Q: What does DFT (r2SCAN) give for rhombohedral Pb$_{3}$Mg$_{2}$S$_{3}$Se$_{2}$ [R$\bar{3}$m, no. 166]?
A: The median energy of the optical transitions is 4.072 eV.

Q: What does r2SCAN+D3(BJ) give for rhombohedral GeCl$_{3}$ [R$\bar{3}$, no. 148] (under 1 GPa pressure)?
A: The median energy of the optical transitions is 9.148 eV.

Task: estimate the DFT (r2SCAN) result for kesterite CZGS [I$\bar{4}$, no. 82] (uniaxial [110] strain of -3%).
Answer: median energy of the optical transitions 5.112 eV, energy relative to the unstrained cell 5.726 meV/atom and uniaxial stress, positive in tension -3.208 GPa

Q: What does TM give for 8H-carborundum [P6$_{3}$mc, no. 186] (shear strain of +3.6% between the [11$\bar{2}$0] and [1$\bar{1}$00] directions)?
A: The median energy of the optical transitions is 7.333 eV.

Q: What does TASK give for rhombohedral CsClF$_{6}$ [R$\bar{3}$m, no. 166]?
A: The median energy of the optical transitions is 8.436 eV.

Q: What does DFT-PBEsol give for orthorhombic TaTlF$_{8}$ [Amm2, no. 38]?
A: The median energy of the optical transitions is 8.019 eV.

Q: What does SCAN give for monoclinic SO$_{3}$ (sulfuric anhydride) [P2$_{1}$/c, no. 14]?
A: The median energy of the optical transitions is 11.47 eV.

Q: What does DFT (r2SCAN) give for magnesium aluminum oxide spinel (uniaxial [111] strain of -0.75%)?
A: The median energy of the optical transitions is 13.95 eV, the energy relative to the unstrained cell is 0.671 meV/atom and the uniaxial stress, positive in tension is -2.801 GPa.

Task: estimate the HSE06+BSE result for orthorhombic CuNaSe [Cmme, no. 67] (ε$_{biax}$ = +2% in the (001) plane, all other strains zero).
Answer: median energy of the optical transitions 4.475 eV

Task: estimate the DFT-PBEsol result for triclinic double perovskite strontium magnesium molybdenum oxide (remark: doubtful).
Answer: median energy of the optical transitions 7.462 eV

Q: What does TASK give for orthorhombic CdAu$_{2}$SiSe$_{4}$ [Pmn2$_{1}$, no. 31]?
A: The median energy of the optical transitions is 5.611 eV.

Q: What does DFT (r2SCAN) give for PbSe2 [Pbcn]?
A: The median energy of the optical transitions is 2.771 eV.

Task: estimate the DFT (r2SCAN) result for tetragonal Ba$_{2}$SH$_{2}$ [I4/mmm, no. 139].
Answer: median energy of the optical transitions 6.398 eV

Task: estimate the DFT-PBEsol result for K2CAs2 [I4/mmm].
Answer: median energy of the optical transitions 2.585 eV

Task: estimate the DFT (r2SCAN) result for tetragonal CHN [I4mm, no. 107] (under 2 GPa pressure).
Answer: median energy of the optical transitions 9.550 eV

Task: estimate the Hartree-Fock result for monoclinic PbGe$_{2}$Br$_{6}$ [C2/m, no. 12].
Answer: median energy of the optical transitions 11.87 eV

Q: What does DFT-PBEsol give for orthorhombic Sr$_{3}$BaO$_{8}$ [Pmm2, no. 25] (shear strain of +2.25% between the [001] and [100] directions)?
A: The median energy of the optical transitions is 9.350 eV, the energy relative to the unstrained cell is 1.002 meV/atom and the shear stress is 0.792 GPa.

Q: What does hybrid DFT (HSE06) give for orthorhombic InCu$_{2}$BSe$_{4}$ [Aem2, no. 39]?
A: The median energy of the optical transitions is 4.862 eV.

Q: What does MGGAC give for cubic BiInRb$_{2}$Cl$_{6}$ [Fm$\bar{3}$m, no. 225]?
A: The median energy of the optical transitions is 5.217 eV.

Q: What does DFT (r2SCAN) give for Bi6O8Te [R-3]?
A: The median energy of the optical transitions is 4.802 eV.

Task: estimate the DFT (r2SCAN) result for cubic HfO$_{2}$ (hafnium dioxide) [Pa$\bar{3}$, no. 205] (in the PtO$_{2}$ lattice).
Answer: median energy of the optical transitions 10.23 eV

Task: estimate the DFT (r2SCAN) result for rhombohedral Zn$_{6}$MgS$_{7}$ [R3m, no. 160].
Answer: median energy of the optical transitions 6.889 eV

Q: What does LAK give for anatase titania (uniaxial [100] strain of -1.5%)?
A: The median energy of the optical transitions is 6.019 eV, the energy relative to the unstrained cell is 2.537 meV/atom and the uniaxial stress, positive in tension is -4.534 GPa.

Q: What does DFT-PBEsol give for rhombohedral HfPbS$_{3}$ [R$\bar{3}$, no. 148] (in the BaHfS$_{3}$ lattice)?
A: The median energy of the optical transitions is 3.621 eV.

Q: What does DFT (r2SCAN) give for orthorhombic Sc$_{2}$Ba$_{2}$O$_{5}$ [Pbam, no. 55] (under 2 GPa pressure)?
A: The median energy of the optical transitions is 8.664 eV.

Task: estimate the sX-LDA result for orthorhombic Ag$_{2}$MgGeSe$_{4}$ [Fmm2, no. 42].
Answer: median energy of the optical transitions 5.321 eV

Task: estimate the DFT-PBEsol result for tetragonal AlLuZnSe$_{4}$ [I$\bar{4}$, no. 82] (under 4 GPa pressure).
Answer: median energy of the optical transitions 4.551 eV

Q: What does HSE06+BSE give for tetragonal CClN [I4mm, no. 107] (under 2 GPa pressure)?
A: The median energy of the optical transitions is 8.771 eV.

Q: What does DFT-PBEsol give for Li2TaBiO6 [R3] (+4.5% shear strain between [0001] and [11-20])?
A: The median energy of the optical transitions is 5.455 eV, the energy relative to the unstrained cell is 6.576 meV/atom and the shear stress is 4.236 GPa.

Task: estimate the DFT (r2SCAN) result for tetragonal PbGeAs$_{2}$ [I$\bar{4}$2d, no. 122].
Answer: median energy of the optical transitions 1.941 eV

Task: estimate the DFT (r2SCAN) result for Cu2SiSe3 [Cc].
Answer: median energy of the optical transitions 3.839 eV

Task: estimate the DFT-PBEsol result for monoclinic Ta$_{2}$O$_{5}$ (tantalum(V) oxide) [C2/m, no. 12] (shear strain of +4.5% between the [001] and [010] directions).
Answer: median energy of the optical transitions 7.032 eV, energy relative to the unstrained cell 2.318 meV/atom and shear stress 0.932 GPa